Formula; System; Functional; Remark; Mean bond distance of the stretching bonds [angstrom]
amorphous SiO2 with 4.1 OH/nm²; "band of the O-H stretch of hydrogen-bonded OH bonded to Si (the higher in wavenumber of 2 such; one mode per cell) at the reacting site before the step O-H* + O-SiCl3* → (O)2SiCl2* + HCl (earlier: SiCl4 binds at O-H and loses Cl as HCl), in-plane cell area of 1.5 nm²"; rev-vdW-DF2; one small patch, and a learned potential made the glass; 0.977